DFT results

In2NiCa(001) (space group Cmcm), 3.8 Å thin film | PBEsol+DMFT | maximum dynamically screened moment of a d shell in the paramagnetic state: 0.087 μB | instantaneous d-shell moment (maximum over sites): 0.954 μB | effective mass enhancement: 1.099